Q: What does DFT-r2SCAN give for Sr2Pd5Au5 [Pmmm]?
A: The electrons per atom (filled shells, Pd 4d) is 9.5, the band centre from the Fermi level (filled shells, Pd 4d) is -2.17 eV, the electrons per atom (filled shells, Au 5d) is 9.8 and the band centre from the Fermi level (filled shells, Au 5d) is -4.20 eV.